Calculated properties

Within GW (G0W0 from PBEsol), CsRbO in F-43m (-1.5% biaxial strain in the (001) plane) is found to have a computed lowest direct bandgap of 3.368 eV.

Within DFT-PBEsol, AlLaFe2O6 in R3 is found to have a magnetization M of 0.00 μB/atom.

Within DFT (LDA), trigonal AlGaAsSb in P3m1, no. 156 is found to have a ΔEf of -0.24 eV/atom.

A 2D slab of TaSe2 was studied in DFT-PBE, where its density of states N(E) averaged over approximately EF ± 0.2 eV equals 0.599 states/eV per atom.

Within DFT-PBE, elpasolite (AlNaK2F6) ((111) plane strained biaxially by +0.75%) is found to have a static dielectric constant ε0 of 7.6.

orthorhombic MgLiPO4 in Pnma, no. 62 was studied in DFT-PBEsol, where its ΔEf equals -2.66 eV/atom.

orthorhombic Ni6CoMn in Pmm2, no. 25 (under uniaxial strain of +1.5% in the [001] direction) was studied in MEAM (force field), where its elastic strain energy equals 1.776 meV/atom and its uniaxial stress (tension positive) equals 3.369 GPa.

trigonal Cu5Pt in P-3m1, no. 164 was studied in DFT (r2SCAN) (remark: doubtful: it includes the strain energy of another functional's geometry), where its ΔEf equals -0.03 eV/atom.

Within DFT-PBE, monoclinic AlGa2InO6 in Cm, no. 8 ((010) plane strained biaxially by +2%, remaining dimensions unchanged) is found to have an elastic strain energy of 8.806 meV/atom and a ⟨σ∥⟩ (tension positive) of 6.167 GPa.

Within PBE+D3, cubic Sn3N4 in I-43d, no. 220 (remark: doubtful: it includes the strain energy of another functional's geometry) is found to have a structural energy difference relative to the P31c form of -1.85 meV/atom.

Within DFT-PBE, hexagonal Lu8Te in P-62m, no. 189 (under uniaxial strain of -1% in the [11-20] direction) is found to have a density of states N(E) averaged over approximately EF ± 0.2 eV of 1.006 states/eV per atom, an elastic strain energy of 0.738 meV/atom and a uniaxial stress (tension positive) of -0.837 GPa.

Within DFT-PBEsol, LaScO3 in P3m1 (remark: without LO-TO splitting) is found to have a top zone-centre optical mode of 576 1/cm.

Within GW (G0W0 from PBE), LiOH in P4/nmm (+1.5% uniaxial strain along [100], other dimensions held) is found to have a computed Eg of 7.43 eV.

Within PET-OMAD-S (machine-learned potential), HfTiRuN3 in P3m1 is found to have a compression modulus of 259 GPa.

Within DFT-PBEsol, a 2D slab of ordered Hf0.5Zr0.5Se2 (uniaxially strained in-plane by +2.4%, normal to a shortest lattice vector) is found to have an electron affinity χ of 5.14 eV.

monoclinic Ni2Co3Si10 in C2/m, no. 12 (under +2.25% shear between [100] and [010]) was studied in DFT (LDA), where its computed Eg equals 0.00 eV.